Simulation summary

Formula  Symmetry  Theory  Remark  Calculated band-gap energy [eV]
Rb$_3$DyCl$_6$  P2$_1$/c  r2SCAN+rVV10  4f levels left out  5.97
BaSn$_2$GeBr$_8$  P2/m  r2SCAN+rVV10  -  1.95
RbAg$_2$CrCl$_8$  P-1  HSE06  -  1.40
Sr2Zn3O5  Immm  HSE06  -  2.01